DFT results

NbO2 (I4_1/a), -1.6% uniaxial strain along [001]; r2SCAN; strain energy per atom 2.846 meV atom⁻¹; longitudinal stress in uniaxial tension (+) or compression (−) -4.777 GPa
InGaO3 (R3c), +3% uniaxial strain along [0001]; MACE-MPA-0 (machine-learned potential); strain energy per atom 5.953 meV atom⁻¹; longitudinal stress in uniaxial tension (+) or compression (−) 5.581 GPa
HfZr5N6 (Cm), -2.4% biaxial strain in the (001) plane, other dimensions held; PET-MAD-S 1.6 (machine-learned potential); strain energy per atom 26.67 meV atom⁻¹; average in-plane stress (σxx + σyy)/2 (tensile > 0) -15.49 GPa
KBiZr2O6 (Pmm2), +2.4% uniaxial strain along [010]; PBE; strain energy per atom 3.793 meV atom⁻¹; longitudinal stress in uniaxial tension (+) or compression (−) 3.475 GPa
β-quartz SiO2, -0.8% biaxial strain in the (11-20) plane; Tersoff (force field); strain energy per atom 0.864 meV atom⁻¹; average in-plane stress (σxx + σyy)/2 (tensile > 0) -1.212 GPa
SbP, isolated sheet, +1.5% biaxial strain in its plane; PET-OMat-S (machine-learned potential); strain energy per atom 3.329 meV atom⁻¹; avg. in-plane σ2D (tension > 0) 0.715 N/m
cubic GaAs, -0.8% biaxial strain in the (001) plane; Tersoff (force field); strain energy per atom 1.239 meV atom⁻¹; average in-plane stress (σxx + σyy)/2 (tensile > 0) -1.111 GPa
Sb3As (R-3m), +1.5% biaxial strain in the (0001) plane; PBE; strain energy per atom 3.821 meV atom⁻¹; average in-plane stress (σxx + σyy)/2 (tensile > 0) 1.373 GPa
MgZnO2 (Pmn2_1), +2% biaxial strain in the (001) plane, other dimensions held; rigid-ion Morse (force field); strain energy per atom 8.893 meV atom⁻¹; average in-plane stress (σxx + σyy)/2 (tensile > 0) 5.740 GPa
CoPt2Cu2 (R3m), -1.5% uniaxial strain along [11-20]; EAM (force field); strain energy per atom 1.276 meV atom⁻¹; longitudinal stress in uniaxial tension (+) or compression (−) -2.233 GPa
Au2CuSn3 (C2/m), +1% biaxial strain in the (001) plane; PET-MAD-S 1.6 (machine-learned potential); strain energy per atom 1.349 meV atom⁻¹; average in-plane stress (σxx + σyy)/2 (tensile > 0) 0.999 GPa
AlGaAsP (Pmm2), -2.4% biaxial strain in the (010) plane; GFN1-xTB (tight binding); strain energy per atom 10.49 meV atom⁻¹; average in-plane stress (σxx + σyy)/2 (tensile > 0) -3.200 GPa
HfCl4 (P2/c), -1% uniaxial strain along [100]; PBE+D3(BJ); strain energy per atom 0.209 meV atom⁻¹; longitudinal stress in uniaxial tension (+) or compression (−) -0.149 GPa
Ga2Al3P3As2 (Cm), -4.5% biaxial strain in the (100) plane; GFN1-xTB (tight binding); strain energy per atom 38.82 meV atom⁻¹; average in-plane stress (σxx + σyy)/2 (tensile > 0) -6.535 GPa
Ta3Nb3Br16 (Cm), +1% biaxial strain in the (001) plane; PBE+D3(BJ); strain energy per atom 1.781 meV atom⁻¹; average in-plane stress (σxx + σyy)/2 (tensile > 0) 1.208 GPa
TaNbP2 (Pmm2), -3% biaxial strain in the (001) plane, other dimensions held; PBEsol; strain energy per atom 50.95 meV atom⁻¹; average in-plane stress (σxx + σyy)/2 (tensile > 0) -18.49 GPa
HfTi3O8 (C222), -2% biaxial strain in the (001) plane; PET-OMat-S (machine-learned potential); strain energy per atom 6.323 meV atom⁻¹; average in-plane stress (σxx + σyy)/2 (tensile > 0) -4.127 GPa
LiNbO3-type ZnGeO3, -1% biaxial strain in the (10-10) plane; rigid-ion Morse (force field); strain energy per atom 2.681 meV atom⁻¹; average in-plane stress (σxx + σyy)/2 (tensile > 0) -4.576 GPa
CdZn4Se5 (I-4m2), -3% uniaxial strain along [001]; MACE-MPA-0 (machine-learned potential); strain energy per atom 2.459 meV atom⁻¹; longitudinal stress in uniaxial tension (+) or compression (−) -0.999 GPa
Mg2Zn3O5 (Imm2), +3.6% biaxial strain in the (010) plane, other dimensions held; PBEsol; strain energy per atom 27.14 meV atom⁻¹; average in-plane stress (σxx + σyy)/2 (tensile > 0) 9.706 GPa
MoS2, sheet, +3.6% biaxial strain in its plane; REBO (force field); strain energy per atom 43.96 meV atom⁻¹; avg. in-plane σ2D (tension > 0) 6.304 N/m
HfGeO4 (I4_1/a), +1.5% uniaxial strain along [110]; r2SCAN; strain energy per atom 2.168 meV atom⁻¹; longitudinal stress in uniaxial tension (+) or compression (−) 4.488 GPa
SrZrO3 (Pnma), -3% uniaxial strain along [010], other dimensions held; rigid-ion Morse (force field); strain energy per atom 13.45 meV atom⁻¹; longitudinal stress in uniaxial tension (+) or compression (−) -10.67 GPa
Ga2AlP3 (P3m1), +1% biaxial strain in the (11-20) plane; MACE-MPA-0 (machine-learned potential); strain energy per atom 2.122 meV atom⁻¹; average in-plane stress (σxx + σyy)/2 (tensile > 0) 1.622 GPa